DFT results

(0 1 0)-oriented orthorhombic strontium calcium phosphide Sr2CaP4 surface [Fdd2, #43], 8.6 Å film by GGA-PBEsol => CBM depth below vacuum 2.23 eV
chalcopyrite AgGaSe2, Ge at the Se position (Ge_Se), 6.25% Ge by HSE06 => cell length c 11.07 Å, avg. dopant–NN distance (4 neighbors) 2.490 Å, per-atom volume change ΔV/V_0 -0.476 %
cubic intermetallic LaPt4In [F-43m, #216] by GGA-PBEsol => density of states within about 0.4 eV of the Fermi energy 0.446 states/eV per atom
Zr5Ni2 [C2/c], (100) surface, 7.6 Å film by r²SCAN => surface energy 1.88 J/m2